Computed values

compound  symmetry  system  method  remark  result
α-cristobalite SiO2(101) with 4.9 single silanols per nm²  -  band of the wag of CH2 bonded to C and Si (mixed with the rock of CH3 bonded to C; one mode per cell) at the reacting site after the step O-H* + Si(nPr)(OMe)3 → O-Si(nPr)(OMe)2* + MeOH, 1.6 nm² cell  DFT (PBEsol)  not checked against measurements; the product may have lower forms  IIR per cell (E ⊥ surface) 3.7 km/mol
4H-silicon carbide  -  C_i-B_Si pair, 4H polytype, charge 0, spin 1/2, on the hexagonal site of Si, about Cs symmetry, nucleus: Si with 4 C at 1.87 to 1.94 Å, 2.94 Å from the atom with the most spin, mean of 2 alike  r2SCAN on HSE06 geometries  -  atomic spin population (Voronoi partitioning) 0.035 electrons
freestanding HfO2 membrane with (111) faces and 5 cation layers, derived from the polar oIII polymorph (Pca2_1)  -  polar axis c, with 1 × (NH2⁻ added on the positive face and H⁺ added on the negative face) per 45 Å² cell  r2SCAN+rVV10  not checked against measurements  average cation Bader charge in cation layer 1 (counted from the positive polar surface) 2.63 e; average cation Bader charge in cation layer 2 (counted from the positive polar surface) 2.66 e; average cation Bader charge in cation layer 3 (counted from the positive polar surface) 2.67 e; average cation Bader charge in cation layer 4 (counted from the positive polar surface) 2.67 e; average cation Bader charge in cation layer 5 (counted from the positive polar surface) 2.64 e
molybdenum (Mo)  Im-3m  in uniaxial strain normal to (100), lateral lattice held  RPBE  past the first instability in r2SCAN  true tensile stress at 30% strain 40.9 GPa; true tensile stress at 33% strain 40.4 GPa
amorphous InGaZnO_x (In/Ga/Zn molar ratio 5/1/6)  -  In atom (bonded to 6 O; to 5 O without the defect; 2.75 Å from the defect) at interstitial H (charge -1; as a hydroxyl; nearest metals Zn at 2.4 Å, Zn at 2.5 Å, Zn at 2.5 Å, Ga at 2.7 Å and In at 2.8 Å)  LAK on r2SCAN geometries  such values missed their lab check, which had only other elements; a learned potential made the glass; it may ionize in a larger cell; metals trap two of the electrons, and in HSE06 such forms are almost never as stable as charge +1; includes a lasting rearrangement of the glass  ¹¹⁵In NQCC (C_Q) -148 MHz
fluorinated monoclinic ZrO2(-111), with 18.0 F per nm²  -  etch step *ZrF5 + *O + HF(g) + HF(g) → *ZrF5-F + *O-H + HF(g) (HF splitting its H-F bond over ZrF5 and O, with a second HF as the proton's relay), 1.33 nm² cell  HSE06-D3(BJ)//r2SCAN+rVV10  not checked against measurements; other bonds change too; the product isn't quite the equation's; the surface is metastable, as it has a lower form  energy of reaction for infinitely separated reactants and products 0.21 eV; adsorbed product complex energy with respect to the isolated reactants -0.22 eV; desorption energy of the gas-phase product 0.43 eV
Ta2AlC  P63/mmc  H_i, most stable site, H taken from H2 gas  RPBE on rescaled r2SCAN geometries  not checked against measurements  solution energy without ZPE correction 0.54 eV; ZPE-corrected solution energy (ZPE from r2SCAN) 0.57 eV
Ti  P63/mmc  randomly placed interstitial C atoms, 3.1 per 100 lattice sites  LDA on PBEsol geometries  -  Fermi-level DOS per atom 0.88 states/(eV atom)